Relaxed structures from a DFT study of these cases:
- an In dangling bond (backed by two P and one O) with added Cl near the interface of Al2O3 on In-terminated InP(001)
- an In dangling bond (backed by two P and one O) near the interface of Al2O3 on In-terminated InP(001)

They can include metastable forms and reference structures, such as a clean host or a free molecule. Learned potentials proposed many of the starting structures, and made any amorphous part.

A periodic cell (Al58ClHIn56O98P48), relaxed in r2SCAN:
262
Lattice="11.8136 0 0 0 11.8136 0 0.3338 0.4991 31.6408" pbc="T T T"
In 0.522 0.155 0.033
O 7.885 10.88 0.094
In 9 3.033 0.157
In 11.449 6.354 0.185
In 6.02 0.107 0.367
In 2.586 3.505 0.57
In 8.904 9.269 0.908
In 2.947 9.103 1.003
P 4.508 4.873 1.6
P 7.445 1.757 1.725
P 10.274 4.666 1.704
P 1.344 7.439 1.847
P 7.308 7.497 1.766
P 1.442 1.693 1.898
P 10.651 10.802 1.855
P 4.569 10.656 2.028
In 5.905 3.281 3.113
In 8.981 0.323 3.218
In 11.752 3.224 3.259
In 8.837 6.112 3.265
In 3.034 6.153 3.288
In 0.037 9.137 3.319
In 2.993 0.331 3.388
In 5.968 9.015 3.368
P 4.539 1.808 4.735
P 1.527 4.645 4.709
P 7.362 4.659 4.74
P 10.354 7.603 4.721
P 7.504 10.585 4.69
P 10.341 1.781 4.807
P 4.428 7.63 4.823
P 1.547 10.581 4.801
In 5.996 0.248 6.166
In 11.849 0.266 6.22
In 3.003 3.206 6.222
In 5.941 6.143 6.247
In 11.87 6.151 6.187
In 8.92 9.107 6.212
In 8.851 3.231 6.253
In 2.993 9.135 6.3
P 1.529 1.729 7.696
P 7.417 1.714 7.716
P 4.462 4.676 7.715
P 10.381 4.696 7.687
P 1.504 7.624 7.709
P 7.427 7.646 7.691
P 4.511 10.621 7.699
P 10.383 10.586 7.693
In 8.913 0.244 9.177
In 3.007 0.26 9.176
In 5.944 3.202 9.183
In 11.853 3.205 9.162
In 2.991 6.155 9.177
In 8.916 6.179 9.164
In 5.957 9.119 9.177
In 11.844 9.109 9.176
P 1.497 4.7 10.645
P 7.439 4.697 10.632
P 4.49 7.614 10.643
P 1.505 10.597 10.638
P 4.469 1.738 10.661
P 10.397 1.717 10.65
P 10.389 7.628 10.667
P 7.439 10.581 10.655
In 5.984 0.279 12.114
In 2.977 3.228 12.102
In 8.93 3.23 12.096
In 5.983 6.161 12.145
In 2.962 9.074 12.066
In 8.904 9.095 12.131
In 11.853 0.239 12.162
In 11.854 6.153 12.166
P 4.463 10.552 13.473
P 1.494 1.792 13.594
P 7.462 1.782 13.572
P 4.478 4.671 13.585
P 10.393 4.654 13.642
P 7.491 7.596 13.648
P 1.514 7.652 13.63
P 10.346 10.566 13.626
In 3.03 0.257 14.903
In 5.986 9.181 14.968
In 8.914 0.314 15.075
In 5.938 3.19 15.072
In 2.998 6.131 15.053
In 11.763 9.039 15.126
In 11.835 3.2 15.185
In 8.947 6.086 15.18
P 4.635 1.477 16.442
P 4.609 7.595 16.439
P 1.414 10.748 16.366
P 7.279 10.775 16.466
P 7.424 4.58 16.642
P 1.561 4.709 16.592
P 10.404 1.653 16.669
P 10.49 7.456 16.744
In 2.971 9.127 17.447
In 8.817 9.128 17.544
In 3.034 2.934 17.645
In 6.317 6.44 17.961
In 0.325 0.418 18.186
In 8.836 2.994 18.176
O 1.485 7.958 18.351
In 6.033 0.348 18.454
In 0.473 6.166 18.466
O 7.289 8.117 18.597
O 1.495 2.023 18.771
O 7.77 1.397 19.135
O 4.423 3.308 19.141
H 9.596 4.079 19.289
O 2.65 10.155 19.303
O 8.598 10.247 19.36
O 4.29 0.673 19.741
O 3.337 5.977 19.657
Al 1.288 9.002 19.739
O 5.605 10.241 19.804
O 0.669 4.584 19.902
Al 7.115 9.298 19.92
Al 4.563 4.814 19.985
O 6.038 5.82 19.958
O 11.388 9.331 19.977
O 11.524 11.775 20.11
Al 1.085 2.905 20.229
Al 10.076 10.653 20.326
Al 3.949 10.839 20.32
O 11.695 6.931 20.616
Al 4.345 2.221 20.73
Al 7.931 1.403 20.946
O 11.37 2.457 20.991
O 6.216 2.159 21.107
Al 3.041 6.793 21.134
O 2.229 8.317 21.089
O 2.56 2.916 21.215
O 9.496 0.44 21.333
Al 0.399 5.48 21.39
O 7.119 8.226 21.378
Al 6.158 6.707 21.532
Al 10.928 8.324 21.488
O 4.716 4 21.57
O 9.533 9.535 21.603
O 8.493 3.047 21.683
Al 11.335 0.794 21.809
O 3.15 10.629 21.985
Al 10.217 3.244 22.123
Al 6.652 3.659 22.108
O 2.065 5.633 22.123
O 4.494 6.897 22.128
O 7.262 11.931 22.116
O 4.234 1.156 22.324
O 10.878 4.873 22.393
O 1.206 0.887 22.54
O 6.875 5.423 22.538
Al 3.018 4.056 22.578
O 9.825 7.37 22.625
Al 2.12 9.239 22.622
Al 8.431 8.553 22.672
O 0.3 9.043 22.666
Al 5.912 1.052 22.788
Al 8.904 11.501 23.006
Al 2.82 12.117 22.988
O 10.799 11.45 23.218
O 10.929 2.272 23.429
O 6.447 2.66 23.555
Al 10.197 6.003 23.644
O 1.563 3.704 23.754
O 4.098 4.732 23.85
O 2.838 8.083 23.784
O 8.494 9.964 23.855
Al 0.999 2.015 23.954
Al 3.766 6.542 23.964
O 7.567 7.679 24.009
Al 11.725 10.201 23.977
O 8.757 1.103 24.145
Al 7.18 5.99 24.236
O 1.739 10.311 24.236
O 8.88 5.164 24.433
O 6.09 0.41 24.548
O 2.743 1.209 24.533
O 11.67 6.332 24.596
Al 7.252 1.725 24.794
Al 1.136 5.075 24.872
O 5.264 6.811 24.855
Al 10.232 1.616 25.084
Al 8.13 8.928 25.281
Al 2.356 8.954 25.254
O 12.017 1.405 25.404
Al 4.981 4.549 25.367
O 6.727 4.742 25.411
O 2.569 5.928 25.388
O 10.946 9.535 25.407
O 6.318 9.53 25.557
O 9.399 7.558 25.751
Al 8.459 4.109 25.893
Al 11.319 7.737 25.873
O 10.157 3.298 25.972
Al 5.365 8.136 26.046
Al 6.035 11.209 26.004
Al 3.658 1.367 26.052
O 4.556 2.951 26.081
O 7.76 2.482 26.246
O 1.2 8.289 26.384
O 3.688 8.715 26.365
O 9.69 0.444 26.471
O 1.008 4.247 26.452
O 4.515 11.748 26.687
O 8.546 9.698 26.887
Al 10.223 10.499 26.876
Al 0.717 0.947 26.985
O 4.466 5.295 27.004
Al 11.374 3.568 27.238
Al 2.588 5.051 27.153
O 11.057 6.511 27.205
Al 9.29 6.622 27.24
O 6.527 7.427 27.236
O 12.031 11.144 27.224
O 2.355 1.412 27.295
O 6.903 12.043 27.349
O 8.618 5.021 27.439
Al 8.382 1.254 27.571
Al 2.56 8.049 27.747
Al 4.798 3.597 27.853
O 11.518 1.973 28.041
O 1.889 6.391 28.116
Al 7.61 8.843 28.239
Al 5.525 6.288 28.255
O 3.069 3.757 28.382
O 10.771 9.415 28.416
O 4.861 1.987 28.484
O 4.119 7.501 28.54
Al 5.362 12.077 28.482
O 6.139 4.583 28.625
Al 12.048 6.116 28.572
O 6.024 9.662 28.585
O 8.803 7.46 28.656
O 8.565 2.642 28.756
O 11.662 4.405 28.824
Al 0.38 10.346 28.762
Al 3.065 1.87 28.919
Al 7.867 4.218 28.904
O 1.964 9.488 28.858
O 9.199 12.089 29.009
O 3.664 11.895 29.3
Al 10.628 1.215 29.405
Al 5.135 8.527 29.555
Al 9.965 8.398 29.669
O 11.422 7.097 29.816
O 8.42 9.525 29.757
O 6.102 7.072 29.911
O 11.78 11.704 29.88
Al 2.996 10.471 29.963
Al 8.029 11.2 29.989
O 6.431 11.98 29.965
O 1.779 2.15 30.17
Al 0.588 3.475 30.169
O 8.123 4.815 30.608
O 10.925 2.464 30.726
O 4.143 9.34 30.712
O 1.242 4.754 31.202
Cl 4.832 2.636 31.281
O 10.342 8.477 31.423
O 2.107 10.84 31.429
In 6.822 6.221 31.618

A periodic cell (Al58ClHIn56O98P48, charge +1, net moment 1 μB), relaxed in r2SCAN:
262
Lattice="11.8136 0 0 0 11.8136 0 0.3338 0.4991 31.6408" pbc="T T T"
In 0.525 0.158 0.019
In 8.998 3.025 0.142
O 7.885 10.885 0.091
In 11.456 6.339 0.173
In 6.018 0.105 0.359
In 2.583 3.494 0.548
In 8.899 9.264 0.885
In 2.947 9.1 0.994
P 4.503 4.867 1.593
P 7.446 1.753 1.722
P 10.271 4.659 1.698
P 1.345 7.434 1.842
P 7.307 7.493 1.759
P 10.648 10.796 1.844
P 1.443 1.689 1.894
P 4.569 10.652 2.024
In 5.904 3.278 3.101
In 8.983 0.318 3.208
In 11.751 3.221 3.247
In 3.035 6.149 3.278
In 8.839 6.11 3.252
In 0.035 9.132 3.306
In 2.993 0.327 3.379
In 5.971 9.01 3.356
P 4.538 1.807 4.728
P 1.525 4.644 4.703
P 7.362 4.657 4.731
P 10.353 7.602 4.714
P 7.504 10.583 4.684
P 10.342 1.777 4.8
P 4.429 7.626 4.815
P 1.546 10.576 4.793
In 5.997 0.247 6.16
In 11.85 0.265 6.213
In 3.004 3.207 6.217
In 8.852 3.23 6.245
In 5.944 6.142 6.24
In 11.87 6.149 6.18
In 8.921 9.106 6.207
In 2.994 9.131 6.293
P 1.531 1.729 7.69
P 7.418 1.714 7.709
P 4.463 4.676 7.709
P 10.381 4.695 7.681
P 1.504 7.623 7.703
P 7.428 7.645 7.685
P 4.511 10.62 7.692
P 10.385 10.585 7.688
In 8.916 0.245 9.176
In 3.009 0.26 9.176
In 5.947 3.204 9.183
In 11.856 3.207 9.161
In 2.993 6.156 9.178
In 8.918 6.179 9.165
In 5.959 9.119 9.176
In 11.845 9.109 9.177
P 10.398 1.72 10.644
P 1.499 4.701 10.642
P 7.44 4.699 10.629
P 4.491 7.615 10.639
P 1.506 10.598 10.633
P 4.471 1.74 10.656
P 10.392 7.628 10.664
P 7.442 10.582 10.65
In 5.987 0.281 12.119
In 2.98 3.23 12.109
In 8.934 3.233 12.101
In 2.963 9.076 12.072
In 8.906 9.098 12.136
In 11.855 0.243 12.165
In 5.984 6.164 12.151
In 11.856 6.154 12.174
P 4.465 10.556 13.47
P 1.493 1.797 13.591
P 7.464 1.785 13.569
P 4.48 4.674 13.584
P 10.394 4.657 13.642
P 7.493 7.599 13.645
P 1.516 7.655 13.628
P 10.348 10.571 13.623
In 3.032 0.262 14.911
In 5.988 9.187 14.976
In 8.916 0.318 15.086
In 5.944 3.196 15.083
In 3.001 6.135 15.063
In 11.765 9.044 15.135
In 11.833 3.2 15.197
In 8.951 6.094 15.191
P 4.642 1.479 16.439
P 4.612 7.6 16.439
P 1.415 10.754 16.364
P 7.275 10.785 16.465
P 7.429 4.586 16.643
P 1.563 4.709 16.592
P 10.405 1.655 16.674
P 10.495 7.465 16.743
In 2.976 9.134 17.454
In 8.821 9.136 17.556
In 3.036 2.931 17.658
In 6.319 6.445 17.969
In 0.329 0.413 18.2
In 8.838 2.998 18.191
O 1.481 7.97 18.343
In 6.034 0.352 18.479
In 0.502 6.166 18.49
O 7.285 8.129 18.594
O 1.492 2.027 18.771
O 7.773 1.4 19.137
O 4.427 3.315 19.139
H 9.603 4.098 19.282
O 2.645 10.166 19.3
O 8.594 10.259 19.358
O 4.282 0.682 19.736
O 3.323 5.979 19.654
Al 1.283 9.011 19.738
O 5.604 10.256 19.799
O 0.669 4.581 19.909
Al 7.113 9.306 19.926
Al 4.556 4.82 19.988
O 6.029 5.828 19.957
O 11.381 9.332 19.968
O 11.525 11.776 20.116
Al 1.083 2.902 20.237
Al 10.073 10.661 20.331
Al 3.944 10.848 20.323
O 11.699 6.931 20.61
Al 4.344 2.226 20.737
Al 7.93 1.406 20.953
O 11.363 2.458 20.987
O 6.214 2.161 21.104
Al 3.036 6.797 21.136
O 2.227 8.322 21.082
O 2.56 2.917 21.215
O 9.493 0.441 21.334
Al 0.396 5.48 21.397
O 7.114 8.231 21.377
Al 6.155 6.711 21.536
Al 10.924 8.325 21.483
O 4.713 4.002 21.569
O 9.527 9.533 21.596
O 8.491 3.05 21.68
Al 11.33 0.803 21.822
O 3.147 10.63 21.981
Al 10.214 3.247 22.124
Al 6.65 3.661 22.109
O 2.062 5.635 22.124
O 4.49 6.897 22.124
O 7.259 11.931 22.116
O 4.233 1.152 22.322
O 10.874 4.875 22.395
O 1.206 0.89 22.54
O 6.871 5.425 22.537
Al 3.015 4.059 22.581
O 9.824 7.371 22.619
Al 2.118 9.24 22.619
Al 8.43 8.554 22.672
O 0.298 9.047 22.658
Al 5.909 1.05 22.793
Al 8.9 11.504 23.011
Al 2.817 12.115 22.99
O 10.795 11.451 23.22
O 10.928 2.265 23.421
O 6.444 2.659 23.555
Al 10.192 6.008 23.646
O 1.56 3.707 23.752
O 4.097 4.732 23.85
O 2.836 8.083 23.779
O 8.495 9.965 23.854
Al 1.003 2.016 23.957
Al 3.764 6.543 23.968
O 7.567 7.681 24.006
Al 11.724 10.201 23.975
O 8.752 1.108 24.145
Al 7.173 5.994 24.237
O 1.74 10.313 24.23
O 8.876 5.167 24.431
O 2.743 1.21 24.533
O 6.087 0.412 24.551
O 11.67 6.337 24.592
Al 7.248 1.729 24.799
O 5.268 6.814 24.849
Al 1.134 5.08 24.87
Al 10.231 1.616 25.082
Al 8.13 8.929 25.281
Al 2.357 8.956 25.25
O 12.017 1.409 25.403
Al 4.982 4.541 25.364
O 6.726 4.74 25.409
O 2.569 5.932 25.386
O 10.947 9.536 25.405
O 6.321 9.531 25.557
O 9.399 7.559 25.746
Al 8.458 4.111 25.889
Al 11.32 7.74 25.87
O 10.156 3.299 25.966
Al 5.368 8.138 26.043
Al 6.035 11.208 26.006
Al 3.658 1.365 26.053
O 4.558 2.946 26.082
O 7.758 2.484 26.25
O 1.201 8.292 26.381
O 3.69 8.716 26.359
O 9.69 0.446 26.469
O 1.008 4.25 26.45
O 4.515 11.748 26.692
O 8.548 9.698 26.888
Al 10.223 10.501 26.874
Al 0.717 0.949 26.984
O 4.467 5.293 26.999
Al 2.589 5.053 27.15
Al 11.372 3.57 27.233
O 11.056 6.513 27.199
Al 9.29 6.622 27.234
O 6.529 7.427 27.234
O 12.029 11.146 27.221
O 2.355 1.412 27.296
O 6.902 12.044 27.35
O 8.62 5.02 27.436
Al 8.382 1.254 27.569
Al 2.562 8.051 27.742
Al 4.8 3.599 27.851
O 11.52 1.978 28.042
O 1.891 6.392 28.112
Al 5.526 6.287 28.248
Al 7.615 8.841 28.239
O 3.069 3.759 28.382
O 10.773 9.415 28.417
O 4.861 1.991 28.489
O 4.121 7.502 28.535
Al 5.361 12.082 28.48
O 6.142 4.583 28.622
Al 12.05 6.118 28.562
O 6.033 9.661 28.589
O 8.806 7.458 28.654
O 8.578 2.641 28.76
O 11.658 4.409 28.82
Al 0.381 10.347 28.757
Al 3.066 1.875 28.916
Al 7.87 4.217 28.897
O 1.965 9.49 28.854
O 9.197 12.084 29.005
O 3.663 11.901 29.305
Al 10.622 1.217 29.398
Al 5.136 8.527 29.551
Al 9.971 8.393 29.666
O 11.429 7.098 29.809
O 8.425 9.52 29.766
O 6.1 7.07 29.909
O 11.78 11.709 29.875
Al 2.996 10.473 29.959
Al 8.026 11.197 29.983
O 6.429 11.979 29.963
O 1.786 2.161 30.178
Al 0.585 3.478 30.159
O 8.124 4.812 30.605
O 10.927 2.462 30.725
O 4.143 9.341 30.709
O 1.232 4.757 31.202
Cl 4.849 2.649 31.282
O 10.343 8.46 31.425
O 2.107 10.84 31.428
In 6.822 6.215 31.607

A periodic cell (Al58ClHIn56O98P48, charge +2), relaxed in r2SCAN:
262
Lattice="11.8136 0 0 0 11.8136 0 0.3338 0.4991 31.6408" pbc="T T T"
In 0.512 0.165 0.013
In 8.988 3.036 0.146
O 7.883 10.904 0.094
In 11.462 6.332 0.169
In 6.01 0.111 0.364
In 2.57 3.493 0.538
In 8.886 9.264 0.87
In 2.929 9.101 0.98
P 4.495 4.861 1.582
P 7.442 1.755 1.72
P 10.269 4.66 1.697
P 7.299 7.49 1.745
P 1.342 7.43 1.839
P 10.641 10.792 1.831
P 1.437 1.686 1.887
P 4.559 10.644 2.013
In 5.897 3.276 3.092
In 8.98 0.313 3.196
In 11.743 3.213 3.239
In 8.831 6.109 3.239
In 3.035 6.143 3.266
In 5.962 9.001 3.342
In 11.84 9.127 3.291
In 2.986 0.319 3.367
P 4.535 1.797 4.711
P 1.527 4.632 4.686
P 7.361 4.65 4.718
P 10.349 7.596 4.699
P 7.5 10.572 4.665
P 10.34 1.765 4.793
P 4.428 7.614 4.807
P 1.54 10.564 4.78
In 5.996 0.234 6.137
In 11.848 0.249 6.203
In 3.002 3.191 6.2
In 8.848 3.221 6.23
In 5.943 6.127 6.229
In 11.87 6.138 6.154
In 8.918 9.097 6.191
In 2.985 9.114 6.278
P 1.533 1.713 7.674
P 7.414 1.7 7.689
P 4.463 4.655 7.694
P 10.388 4.685 7.655
P 1.496 7.604 7.688
P 7.431 7.631 7.668
P 4.507 10.606 7.665
P 10.381 10.568 7.677
In 11.858 3.195 9.136
In 8.933 6.166 9.138
In 5.953 9.104 9.147
In 3.011 0.237 9.155
In 8.912 0.233 9.158
In 5.946 3.179 9.169
In 2.986 6.128 9.156
In 11.834 9.082 9.165
P 4.466 1.716 10.642
P 10.399 1.714 10.615
P 1.502 4.675 10.632
P 7.46 4.676 10.59
P 4.483 7.597 10.601
P 1.509 10.569 10.606
P 7.425 10.571 10.621
P 10.384 7.608 10.666
In 2.956 9.039 12.049
In 11.858 0.223 12.118
In 5.978 0.252 12.111
In 2.974 3.192 12.103
In 8.945 3.219 12.087
In 6.008 6.151 12.083
In 8.88 9.089 12.12
In 11.862 6.122 12.166
P 7.46 1.769 13.537
P 4.536 4.643 13.512
P 4.456 10.512 13.453
P 1.489 1.748 13.582
P 10.392 4.644 13.643
P 1.51 7.636 13.623
P 7.439 7.604 13.618
P 10.314 10.601 13.564
In 3.01 11.999 14.911
In 3.102 6.136 14.966
In 5.952 9.166 15.015
In 8.932 0.349 15.102
In 5.976 3.193 15.068
In 11.669 9.028 15.069
In 11.71 3.044 15.189
In 8.944 6.133 15.155
P 1.808 4.413 16.346
P 1.356 10.689 16.349
P 4.758 1.339 16.361
P 4.559 7.589 16.515
P 7.276 10.777 16.454
P 7.471 4.574 16.62
P 10.471 1.501 16.741
P 10.465 7.502 16.676
In 2.866 9.095 17.554
In 8.854 9.156 17.581
In 3.148 2.646 17.662
In 6.391 6.439 17.937
In 8.929 2.934 18.151
In 1.556 5.706 18.39
O 1.408 7.76 18.36
In 6.101 0.311 18.486
O 7.296 8.139 18.602
In 0.987 11.733 18.661
O 1.551 1.928 18.84
O 4.409 3.348 19.136
O 7.777 1.409 19.154
O 2.664 10.398 19.198
H 9.546 4.06 19.303
O 8.551 10.291 19.385
O 4.328 0.742 19.725
O 3.291 5.983 19.667
O 5.593 10.268 19.801
O 0.716 4.587 19.935
O 6 5.886 19.941
Al 0.802 8.339 19.876
Al 7.095 9.316 19.925
O 11.136 9.252 19.936
Al 4.588 4.828 19.994
Al 1.098 2.869 20.266
Al 3.962 10.908 20.314
O 11.592 11.675 20.308
Al 10.016 10.717 20.365
Al 4.369 2.255 20.763
O 11.774 7.074 20.837
Al 7.93 1.441 20.964
O 11.368 2.472 20.991
O 2.231 8.368 20.976
O 6.222 2.208 21.124
O 2.577 2.928 21.237
Al 3.051 6.852 21.19
O 9.499 0.497 21.338
Al 0.398 5.507 21.412
O 7.099 8.268 21.393
Al 6.169 6.734 21.534
O 4.709 4.043 21.573
Al 10.783 8.427 21.627
O 8.488 3.086 21.703
O 9.449 9.679 21.716
Al 11.325 0.832 21.893
O 3.148 10.665 21.952
Al 10.214 3.274 22.118
Al 6.686 3.684 22.139
O 2.078 5.659 22.112
O 4.51 6.928 22.112
O 7.255 11.956 22.115
O 4.24 1.159 22.327
O 10.841 4.925 22.363
O 6.875 5.457 22.543
Al 2.092 9.296 22.542
O 1.213 0.923 22.57
Al 3.017 4.081 22.594
O 0.271 9.156 22.636
O 9.727 7.43 22.66
Al 8.331 8.631 22.739
Al 5.912 1.069 22.814
Al 8.886 11.512 23.025
Al 2.82 12.127 23.014
O 10.771 11.515 23.297
O 10.933 2.297 23.415
O 6.431 2.687 23.577
Al 10.158 6.042 23.646
O 1.546 3.752 23.748
O 2.793 8.1 23.704
O 4.088 4.759 23.861
O 8.431 10.018 23.929
Al 1.022 2.053 23.98
Al 3.735 6.566 24.005
Al 11.738 10.275 24.009
O 8.736 1.149 24.138
O 7.514 7.721 24.051
O 1.761 10.361 24.201
Al 7.143 6.029 24.258
O 8.855 5.2 24.436
O 2.75 1.251 24.544
O 6.08 0.433 24.562
O 11.647 6.372 24.568
Al 7.24 1.751 24.82
Al 1.111 5.119 24.876
O 5.247 6.845 24.855
Al 10.227 1.629 25.07
Al 2.348 8.972 25.2
Al 8.101 8.956 25.337
O 12.016 1.44 25.409
Al 4.979 4.535 25.368
O 6.715 4.761 25.416
O 2.545 5.979 25.376
O 10.94 9.567 25.402
O 6.303 9.557 25.596
O 9.385 7.59 25.755
Al 8.455 4.133 25.891
Al 11.304 7.776 25.868
O 10.152 3.323 25.95
Al 6.024 11.233 26.02
Al 3.652 1.38 26.073
O 4.558 2.953 26.089
Al 5.356 8.158 26.063
O 7.75 2.512 26.267
O 1.193 8.32 26.341
O 3.672 8.742 26.313
O 1.002 4.278 26.446
O 9.68 0.468 26.461
O 4.504 11.764 26.707
O 8.544 9.722 26.925
Al 10.213 10.528 26.887
Al 0.705 0.976 26.994
O 4.455 5.304 26.988
Al 11.36 3.595 27.228
Al 2.583 5.074 27.157
O 11.054 6.538 27.188
Al 9.285 6.643 27.241
O 6.545 7.435 27.226
O 12.016 11.171 27.216
O 2.344 1.433 27.308
O 8.625 5.036 27.438
O 6.892 12.073 27.355
Al 8.379 1.269 27.571
Al 2.553 8.085 27.707
Al 4.792 3.615 27.856
O 11.505 2.006 28.041
O 1.887 6.427 28.097
Al 5.531 6.298 28.233
Al 7.622 8.852 28.27
O 3.063 3.783 28.385
O 10.775 9.43 28.42
O 4.85 2.011 28.496
O 4.129 7.536 28.477
Al 5.354 12.107 28.492
O 6.146 4.593 28.604
Al 12.048 6.143 28.553
O 6.045 9.667 28.61
O 8.809 7.469 28.67
O 8.604 2.653 28.766
O 11.656 4.434 28.812
O 1.962 9.516 28.826
Al 0.375 10.373 28.755
Al 3.057 1.893 28.929
Al 7.874 4.225 28.895
O 9.19 12.088 28.995
O 3.659 11.92 29.316
Al 10.597 1.251 29.395
Al 5.124 8.532 29.543
Al 9.984 8.403 29.677
O 11.436 7.117 29.806
O 8.437 9.53 29.793
O 6.072 7.065 29.901
Al 2.987 10.484 29.948
O 11.769 11.741 29.864
Al 8.024 11.21 29.987
O 6.428 11.996 29.965
O 1.78 2.187 30.184
Al 0.571 3.499 30.157
O 8.114 4.818 30.603
O 10.917 2.485 30.725
O 4.12 9.337 30.694
O 1.223 4.777 31.2
Cl 4.848 2.655 31.284
O 10.35 8.457 31.436
O 2.085 10.839 31.413
In 6.806 6.215 31.599
